hybrid DFT (HSE06) gives a (1 0 0)-oriented surface of Mg6TiO8 (magnesium titanium oxide) (Fm-3m) (top layer Mg2TiO4, then O, from the bulk band edges) a conduction band minimum below the vacuum level of 1.29 eV.

r2SCAN+rVV10 predicts that the (001) surface of Ba4Hf3S10 (I4/mmm) (ending in S over Ba, from the bulk band edges) has a conduction band minimum below the vacuum level of 3.45 eV.

DFT (r2SCAN) gives the RbCrO3Cl (1 0 -1) surface (P2_1/c) (top layer Cl, then half a plane of O, Cr (out of CrO), Rb (out of RbO), O (out of RbO), O (out of CrO), Cl, half a plane of O and CrO, from the bulk band edges) a conduction band minimum below the vacuum level of 4.96 eV.

DFT (r2SCAN) predicts that the CuSbOSe (1 1 0) surface (Aem2) (top layer Sb, then Se, from the bulk band edges) has a conduction band minimum below the vacuum level of 3.97 eV.

hybrid DFT (HSE06) predicts that the PdF2-type MgF2 (1 1 1) surface (top layer 3 F, then Mg4F2, from the bulk band edges) has a conduction band minimum below the vacuum level of 1.65 eV.

DFT (r2SCAN) predicts that a (0 0 1)-oriented surface of CsVO2(SeO3) (P2_1) (top layer O, then Se and Cs, from the bulk band edges) has a conduction band minimum below the vacuum level of 3.09 eV.

hybrid DFT (HSE06) predicts that the farringtonite-type MgCo2(PO4)2 (0 1 1) surface (top layer O, then Co, O, P and O, from the bulk band edges) has a conduction band minimum below the vacuum level of 3.00 eV.

hybrid DFT (HSE06) predicts that the (100) surface of CoGa2F9 (C2/m) (ending in half a plane of F over Ga, from the bulk band edges) has a conduction band minimum below the vacuum level of 7.56 eV.

r2SCAN+U gives a (3 1 1)-oriented surface of TiV2O4 (titanium vanadium oxide) (Fd-3m) (top layer half a plane of V, then 4 O, from the bulk band edges) a conduction band minimum below the vacuum level of 2.52 eV.

hybrid DFT (HSE06) gives the (001) surface of Sc2Te3 (Fddd) (ending in ScTe2 over Sc2Te2, from the bulk band edges) a conduction band minimum below the vacuum level of 4.42 eV.

DFT (r2SCAN) gives a (11-20)-oriented surface of Mg2ScNbO6 (magnesium scandium niobium oxide) (R3) (top layer O, then O and O, from the bulk band edges) a conduction band minimum below the vacuum level of 3.07 eV.

DFT (r2SCAN) gives the Ba3Y(BO3)3 (10-11) surface (R-3) (top layer half a plane of YO2, then 2 O, from the bulk band edges) a conduction band minimum below the vacuum level of 0.66 eV.

DFT (r2SCAN) predicts that the fluorite ThO2 (1 1 0) surface (top layer half a plane of ThO2, then ThO2, from the bulk band edges) has a conduction band minimum below the vacuum level of 0.60 eV.

hybrid DFT (HSE06) gives the Zn2SiO4 phase III (1 0 0) surface (top layer Zn2O2, then O, from the bulk band edges) a conduction band minimum below the vacuum level of 3.23 eV.

hybrid DFT (HSE06) gives the SrCaYRuO6 (0 1 0) surface (Pc) (top layer O, then O and Sr, from the bulk band edges) a conduction band minimum below the vacuum level of 3.56 eV.

hybrid DFT (HSE06) predicts that a (1 0 3)-oriented surface of Cu2GaAlSe4 (copper gallium aluminum selenide) (I-42m) (top layer half a plane of Cu, then Se and Ga, from the bulk band edges) has a conduction band minimum below the vacuum level of 4.13 eV.

hybrid DFT (HSE06) gives the beta-BaVSi2O7 (1 0 1) surface (top layer O, then O and V, from the bulk band edges) a conduction band minimum below the vacuum level of 3.47 eV.

hybrid DFT (HSE06) predicts that a (2 0 -1)-oriented surface of Bi2S3 (bismuth sulfide) (C2/m) (top layer S, then S and 2 Bi, from the bulk band edges) has a conduction band minimum below the vacuum level of 5.07 eV.

hybrid DFT (HSE06) predicts that a (11-20)-oriented surface of CaAl2O4 (calcium aluminum oxide) (P6_3) (top layer O, then 2 Al, from the bulk band edges) has a conduction band minimum below the vacuum level of 2.48 eV.

r2SCAN+U gives the SmFe3(BO3)4 (10-11) surface (R32) (top layer O, then O and Fe, from the bulk band edges) (remark: 4f levels left out) a conduction band minimum below the vacuum level of 4.79 eV.

r2SCAN+U predicts that the calcite-type NiCO3 (10-14) surface (top layer O, then NiCO, from the bulk band edges) has a conduction band minimum below the vacuum level of 3.39 eV.

hybrid DFT (HSE06) predicts that a (1 0 0)-oriented surface of MgCd3Se4 (magnesium cadmium selenide) (P-43m) (top layer half a plane of Cd, then 2 Se, from the bulk band edges) has a conduction band minimum below the vacuum level of 4.15 eV.

DFT (r2SCAN) gives the orthorhombic antiperovskite Ca3GeO (1 2 1) surface (Pnma) (top layer 4 Ca, then Ca, from the bulk band edges) (remark: The ionisation energy lies outside the usual range, so it may be wrong) a conduction band minimum below the vacuum level of 1.26 eV.

hybrid DFT (HSE06) predicts that a (0 0 1)-oriented surface of YVO4 (yttrium vanadium oxide) (Cmcm) (top layer half a plane of Y, then O, from the bulk band edges) has a conduction band minimum below the vacuum level of 2.04 eV.

r2SCAN+rVV10 gives the cubic Cs2AgSbCl6 (1 1 0) surface (top layer half a plane of Cl, then Cs2AgSbCl2, from the bulk band edges) a conduction band minimum below the vacuum level of 4.15 eV.

DFT (r2SCAN) predicts that the (100) surface of Ga8As7P (F-43m) (ending in half a plane of Ga over 4 As, from the bulk band edges) has a conduction band minimum below the vacuum level of 3.69 eV.

hybrid DFT (HSE06) gives a (1 1 0)-oriented surface of BaCaCo2F8 (barium calcium cobalt fluoride) (P-1) (top layer 2 F, then F, from the bulk band edges) a conduction band minimum below the vacuum level of 1.78 eV.

hybrid DFT (HSE06) predicts that the (001) surface of KBaAsO4 (Pnma) (ending in Ba over 2 O, from the bulk band edges) has a conduction band minimum below the vacuum level of -0.20 eV.

r2SCAN+U predicts that the Ag2MnTeO6 (0001) surface (R3) (top layer Ag, then 3 O and Mn, from the bulk band edges) has a conduction band minimum below the vacuum level of 3.75 eV.

hybrid DFT (HSE06) gives a (1 1 0)-oriented surface of BiInO3 (bismuth indium oxide) (C2/c) (top layer half a plane of In, then O, from the bulk band edges) a conduction band minimum below the vacuum level of 2.31 eV.

r2SCAN+rVV10 gives the Ba6TeSe2S3 (1 1 -2) surface (C2/m) (top layer Ba, then Ba4TeSe2S3, from the bulk band edges) a conduction band minimum below the vacuum level of 2.35 eV.

r2SCAN+U gives a (0 0 1)-oriented surface of Sr2MnWO6 (strontium manganese tungsten oxide) (P2_1/c) (top layer half a plane of Sr, then O, from the bulk band edges) a conduction band minimum below the vacuum level of 0.78 eV.